Computed values

Rh2CoBi intermetallic [I4/mmm, tetragonal] / PBEsol+DMFT / largest local d moment surviving at long times in the paramagnet 1.620 μ_B / max. d-shell μ_inst 1.865 μ_B
NiPt intermetallic [Pmma, orthorhombic], at a pressure of 9 GPa / PBEsol+DMFT / largest local d moment surviving at long times in the paramagnet 0.341 μ_B / max. d-shell μ_inst 1.064 μ_B / quasi-particle mass in units of the bare band mass 1.629